Calculated properties

Formula; Space group; Case; Functional; Calculated widest gap near the Fermi level [eV]; Calculated gap between filled and empty levels [eV]; Net spin moment of the cell [μB]; Largest spin moment on one atom [μB]
CaNi2P2O8; R-3; neutral O vacancy (1-fold site), 52-atom cell; r2SCAN50; 8.128; 8.128; 0.000; 1.846